{"formula": "a-InGaZnO4", "case": "In atom (bonded to 5 O; 3.28 Å from the defect) at interstitial H (charge -1; as a hydroxyl; nearest metals Zn at 2.4 Å, In at 2.6 Å, In at 2.6 Å, Zn at 2.8 Å and In at 3.2 Å)", "xc": "r2SCAN", "remark": "such values missed their lab check, which had only other elements; a learned potential made the glass; it may ionize in a larger cell; metals trap two of the electrons, and in HSE06 such forms are almost never as stable as charge +1; includes a lasting rearrangement of the glass", "quadrupole coupling C_Q of ¹¹⁵In [MHz]": -108, "field-gradient asymmetry η": 0.73}